Simulation summary

O dangling bond (backed by one Hf) near the interface of amorphous HfO2 on monolayer WS2, a-HfO2 side of interface 1, d = 2.0 Å / TASK (remark: one site in one model; one charge is only metastable; the same calculation in HSE06 missed its lab check) / +1/0 transition energy above the valence-band top of single-layer WS2 -0.10 eV